| crystal | symmetry | theory | result |
|---|---|---|---|
| Sn₅Ni₆Ca₃ | Immm | r²SCAN | Bader volume averaged over Ca sites 13.7 Å3; Bader volume averaged over Ni sites 15.6 Å3; Bader volume averaged over Sn sites 25.4 Å3 |
| C₂H₂F₃KO₄S | P2₁/c | r²SCAN+rVV10 | Bader volume averaged over K sites 19.0 Å3; Bader volume averaged over H sites 5.5 Å3; Bader volume averaged over C sites 5.3 Å3; Bader volume averaged over O sites 16.8 Å3; Bader volume averaged over S sites 3.6 Å3; Bader volume averaged over F sites 15.6 Å3 |
| ordered AuGa₀.₅Al₀.₅Se₂ | I4̄ | r²SCAN+rVV10 | Bader volume averaged over Au sites 26.2 Å3; Bader volume averaged over Ga sites 14.6 Å3; Bader volume averaged over Al sites 6.5 Å3; Bader volume averaged over Se sites 29.7 Å3 |
| Al₂Ni₄La₂Ca | C2/m | r²SCAN | Bader volume averaged over Ca sites 14.7 Å3; Bader volume averaged over La sites 23.8 Å3; Bader volume averaged over Ni sites 21.7 Å3; Bader volume averaged over Al sites 13.6 Å3 |
| PuIBr | C2/m | r²SCAN+rVV10 | Bader volume averaged over Pu sites 23.9 Å3; Bader volume averaged over I sites 44.5 Å3; Bader volume averaged over Br sites 35.6 Å3 |
| PtInSb | F-43m | r²SCAN | Bader volume averaged over Pt sites 24.1 Å3; Bader volume averaged over In sites 19.1 Å3; Bader volume averaged over Sb sites 24.7 Å3 |
| LaK₂CsI₆ | R3 | r²SCAN+rVV10 | Bader volume averaged over Cs sites 41.3 Å3; Bader volume averaged over K sites 23.0 Å3; Bader volume averaged over La sites 23.5 Å3; Bader volume averaged over I sites 59.7 Å3 |
| SrP₂O₆ | P2₁/c | r²SCAN | Bader volume averaged over Sr sites 17.2 Å3; Bader volume averaged over P sites 2.9 Å3; Bader volume averaged over O sites 16.6 Å3 |
| In₃Au₃Cu₂Pd | P6̄2m | r²SCAN | Bader volume averaged over Pd sites 17.6 Å3; Bader volume averaged over Cu sites 13.0 Å3; Bader volume averaged over Au sites 21.1 Å3; Bader volume averaged over In sites 16.2 Å3 |
| SbAs₃ | R3̄m | r²SCAN+rVV10 | Bader volume averaged over Sb sites 26.3 Å3; Bader volume averaged over As sites 24.0 Å3 |
| IrW₄Ta₅ | P4/mmm | r²SCAN | Bader volume averaged over Ta sites 14.3 Å3; Bader volume averaged over W sites 18.8 Å3; Bader volume averaged over Ir sites 20.4 Å3 |
| Rh₄Pd₃BaO₁₂ | Im3̄ | r²SCAN | Bader volume averaged over Ba sites 18.3 Å3; Bader volume averaged over Pd sites 13.2 Å3; Bader volume averaged over Rh sites 11.0 Å3; Bader volume averaged over O sites 9.8 Å3 |
| La6AgAl2 | Immm | r²SCAN | Bader volume averaged over La sites 31.7 Å3; Bader volume averaged over Ag sites 38.0 Å3; Bader volume averaged over Al sites 30.7 Å3 |
| AgZrSc₂O | P4/mmm | r²SCAN | Bader volume averaged over Sc sites 12.0 Å3; Bader volume averaged over Zr sites 17.2 Å3; Bader volume averaged over Ag sites 32.8 Å3; Bader volume averaged over O sites 11.3 Å3 |
| SrCo₂As₂O₈ | R3̄ | r²SCAN+U | Bader volume averaged over Sr sites 18.0 Å3; Bader volume averaged over Co sites 8.7 Å3; Bader volume averaged over As sites 7.7 Å3; Bader volume averaged over O sites 13.6 Å3 |
| Ga₁₀IrLa₂ | I4/mmm | r²SCAN | Bader volume averaged over La sites 23.2 Å3; Bader volume averaged over Ir sites 23.0 Å3; Bader volume averaged over Ga sites 18.4 Å3 |
| FeKRbCl₄ | P2₁ | r²SCAN+U+rVV10 | Bader volume averaged over Rb sites 28.3 Å3; Bader volume averaged over K sites 20.9 Å3; Bader volume averaged over Fe sites 13.2 Å3; Bader volume averaged over Cl sites 35.3 Å3 |
| Cs₂(C₆HO₄Cl₂)₂(C₆H₂O₄Cl₂)·6H₂O | P1̄ | r²SCAN+rVV10 | Bader volume averaged over Cs sites 35.7 Å3; Bader volume averaged over H sites 1.6 Å3; Bader volume averaged over C sites 7.2 Å3; Bader volume averaged over O sites 16.8 Å3; Bader volume averaged over Cl sites 27.2 Å3 |
| Ti₂ZnPbO₆ | C2/c | r²SCAN | Bader volume averaged over Pb sites 22.8 Å3; Bader volume averaged over Zn sites 11.6 Å3; Bader volume averaged over Ti sites 7.9 Å3; Bader volume averaged over O sites 16.1 Å3 |
| PuCs₃Cl₇ | Cm | r²SCAN+U | Bader volume averaged over Cs sites 39.7 Å3; Bader volume averaged over Pu sites 18.0 Å3; Bader volume averaged over Cl sites 35.5 Å3 |
| Mo₂TaHf | P4/mmm | r²SCAN | Bader volume averaged over Hf sites 14.6 Å3; Bader volume averaged over Ta sites 15.8 Å3; Bader volume averaged over Mo sites 19.5 Å3 |
| PtCeH₅ | Imm2 | r²SCAN | Bader volume averaged over Ce sites 19.8 Å3; Bader volume averaged over Pt sites 21.4 Å3; Bader volume averaged over H sites 6.2 Å3 |
| ZnAu₃Cu₆ | P2₁/m | r²SCAN | Bader volume averaged over Cu sites 11.4 Å3; Bader volume averaged over Au sites 18.3 Å3; Bader volume averaged over Zn sites 12.0 Å3 |
| ReIr3 | P63/mmc | r²SCAN | Bader volume averaged over Re sites 12.9 Å3; Bader volume averaged over Ir sites 14.7 Å3 |
| Ga₂Sr₂Si | C2/m | r²SCAN | Bader volume averaged over Sr sites 21.1 Å3; Bader volume averaged over Ga sites 30.5 Å3; Bader volume averaged over Si sites 29.6 Å3 |
| Zn₁₀Pd₃ | Cm | r²SCAN | Bader volume averaged over Pd sites 17.3 Å3; Bader volume averaged over Zn sites 13.2 Å3 |
| C₁₆H₁₀Br₂F₄N₂ | P1̄ | r²SCAN+rVV10 | Bader volume averaged over C sites 9.7 Å3; Bader volume averaged over H sites 6.4 Å3; Bader volume averaged over N sites 10.7 Å3; Bader volume averaged over Br sites 37.6 Å3; Bader volume averaged over F sites 15.7 Å3 |
| hexagonal CdCsCl₃ | - | r²SCAN+rVV10 | Bader volume averaged over Cs sites 37.5 Å3; Bader volume averaged over Cd sites 15.3 Å3; Bader volume averaged over Cl sites 30.6 Å3 |
| Sn₄Au₃IrSr₂ | P4̄m2 | r²SCAN | Bader volume averaged over Sr sites 19.9 Å3; Bader volume averaged over Ir sites 27.1 Å3; Bader volume averaged over Au sites 28.0 Å3; Bader volume averaged over Sn sites 23.4 Å3 |
| ordered Mg₁.₅Zn₂.₅Ga₃ | Pmmn | r²SCAN | Bader volume averaged over Mg sites 6.8 Å3; Bader volume averaged over Zn sites 18.5 Å3; Bader volume averaged over Ga sites 20.9 Å3 |
| InMnNa₂Se₄ | P2/m | r²SCAN | Bader volume averaged over Na sites 9.7 Å3; Bader volume averaged over Mn sites 11.8 Å3; Bader volume averaged over In sites 16.2 Å3; Bader volume averaged over Se sites 33.8 Å3 |
| Mg₂La₃Ca₂ | Cmmm | r²SCAN | Bader volume averaged over Ca sites 27.3 Å3; Bader volume averaged over La sites 35.7 Å3; Bader volume averaged over Mg sites 42.8 Å3 |